When Ge1 Pd1 Ti1 [P$\bar{6}$2m] (uniaxial [11$\bar{2}$0] strain of +1%) is calculated with DFT-r2SCAN, the lowest optical phonon frequency at Γ (imaginary shown as negative) is 79.03 cm^-1.

We ran PBEsol+DMFT on C2 La1 Ni1 [Amm2] and found that its largest persistent d-electron local moment in the paramagnet is 0.041 μ_B, its instantaneous d-shell moment (maximum over sites) is 1.065 μ_B and its quasiparticle mass enhancement factor m*/m$_b$ is 1.068.

When Al5 P1 Sb4 [R3m] is calculated with DFT (LDA), the cell volume per atom is 26.6 Å³/atom.

When Ag1 Li1 Na1 Sb1 [P6$_3$mc] ((0001) in-plane biaxial strain of +0.5%) is calculated with DFT-PBEsol, the calculated band gap E$_g$ is 0.00 eV.

When Ir2 Mo1 Ni2 W3 [Fmm2] is calculated with MACE-MPA-0 (machine-learned potential), the cell volume per atom is 14.2 Å³/atom.

When SiGe [P63mc] (+1% biaxial strain in the (10-10) plane, other dimensions held) is calculated with LMBJ, the calculated band gap E$_g$ is 0.99 eV. As measured, Si0.5Ge0.5 (alloy, amorphous) has an optical gap of 1.45 eV (film, hydrogenated a-Si,Ge:H, about 50 at.% Ge, glow discharge, Tauc plot).

When Ge1 Pt2 Si1 Ti2 [R3m] (uniaxial [0001] strain of -1.5%) is calculated with DFT-PBEsol, the cell volume per atom is 16.8 Å³/atom.

When Ag3 Ca1 Ga2 [Cmmm] ((001) in-plane biaxial strain of -1%) is calculated with r2SCAN-L, the mean density of states in a window of roughly ±0.2 eV centred on E$_F$ is 0.339 states/eV per atom, the strain energy is 1.188 meV per atom and the mean in-plane stress σ$_∥$ (positive = tensile) is -1.438 GPa.

We ran DFT-PBEsol on kesterite-type Cu$_2$ZnGeTe$_4$ (uniaxial [100] strain of +1%) (remark: without LO-TO splitting) and found that its maximum zone-center phonon frequency (no LO-TO splitting) is 211 cm^-1.

When La2 P1 Te1 [R$\bar{3}$m] is calculated with DFT-HSE06, the cell volume per atom is 30.5 Å³/atom.

We ran mBEEF on F6 Mg1 Sn1 [Fm$\bar{3}$m] and found that its heat of formation is -3.14 eV atom⁻¹.

When Ba2 F1 O3 Sc1 [P4/nmm] (uniaxial [001] strain of -1.6%) is calculated with DFT-PBEsol (remark: without LO-TO splitting), the maximum zone-center phonon frequency (no LO-TO splitting) is 600 cm^-1.

When Be1 Ca1 S1 Se1 [P3m1] is calculated with HSE06@PBE, the calculated band gap E$_g$ is 2.54 eV.

When Mg1 O6 Te1 Zr1 [P312] is calculated with DFT-HSE06, the calculated band gap E$_g$ is 4.31 eV.

We ran MS1 on Cu2 O3 Si1 [Imm2] (remark: doubtful: it includes the strain energy of another functional's geometry) and found that its heat of formation is -1.31 eV atom⁻¹.

We ran DFT-r2SCAN on Mo1 Pd1 Zr2 [Fm$\bar{3}$m] and found that its heat of formation is -0.36 eV atom⁻¹.